We ran r2SCAN on r2SCAN+rVV10 geometries on a surface Hf atom (bonded to 6 O, and to O of the adsorbate; 1.6 Å below the adsorbate-free surface's top heavy atom; one of 2 alike) beside the adsorbed product of the step O-Si(OEt)3* + H2O → O-Si(OH)(OEt)2* + EtOH (earlier: Si(OEt)4 binds at O-H and loses OEt as EtOH) on hydroxylated m-HfO2(-111) with terminal and bridging OH coverages of 2.3 and 2.3 nm⁻² (adsorbate coverage of 0.76 per nm²) (remark: the product may have lower forms) and found that its Bader charge on Hf in the ground state is 2.67 e and its Bader atomic charge q(Hf) in the core-hole final state, hole charge counted is 2.83 e.